vitreous SrTiO<sub>3</sub>, reaction Ti-O + NH3 → Ti-NH2 + H-O of one molecule with one Ti-O bond, at one 1.92 Å bond picked as typical, with the attacked Ti bonded to 5 O, and the leaving O to 3 Ti and 2 Sr at angles of 84°, 92°, 102° and 114° to the bond, with the molecule beside it, before it reacts; r²SCAN+rVV10 (remark: a learned potential made the glass; other bonds change too); r(Ti_attacked–O_leaving) 1.83 Å; Ti(attacked)–N(molecule) distance 2.82 Å; internuclear distance r from the transferred H to the N of the attacking molecule 1.04 Å; d(O_leaving–H_transferred) 2.56 Å